Simulation summary

When the reaction Ir(MeCp)(chd)* → Ir(MeCp)* + chd* on Ir(111) precovered with 1.2 (MeCp) per nm² (1.61 nm² cell, chd: 1,3-cyclohexadiene) is calculated with harmonic transition-state theory on optB88-vdW//rev-vdW-DF2 (remark: the same calculation in rev-vdW-DF2 missed its lab check on clean surfaces' barriers; the path may rise further; only an estimate, as no saddle converged; may be too fast, as any rise to the separated fragments isn't counted), the lg(k_fwd/s⁻¹) at 200 °C is 1.6, the lg(k_fwd/s⁻¹) at 300 °C is 3.5 and the lg(k_fwd/s⁻¹) at 400 °C is 4.8.
We ran harmonic transition-state theory on RPBE//rev-vdW-DF2 on splitting of Rh(CH₂CHCH)(CO)₂* into co-products Rh(CO)₂* and CH₂CHCH* on the (100) face of rhodium and found that its lg(k_fwd/s⁻¹) at 200 °C is 11.2, its lg(k_fwd/s⁻¹) at 300 °C is 11.5, its lg(k_fwd/s⁻¹) at 400 °C is 11.8 and its log₁₀(k_−1/s⁻¹), reverse step, per site with θ = 1 for each reacting adsorbate, T = 300 °C is 8.7.
We ran harmonic transition-state theory on optB88-vdW//rev-vdW-DF2 on RuCl₂(CO)₃* → RuCl(CO)₃* + Cl* on Ru(0001) precovered with 15.7 Zn/nm² (1.02 nm² cell) (remark: the same calculation in rev-vdW-DF2 missed its lab check on clean surfaces' barriers; it may split as it lands; may be too fast, as any rise to the separated fragments isn't counted) and found that its lg(k_fwd/s⁻¹) at 200 °C is 11.7, its lg(k_fwd/s⁻¹) at 300 °C is 12.0 and its lg(k_fwd/s⁻¹) at 400 °C is 12.1.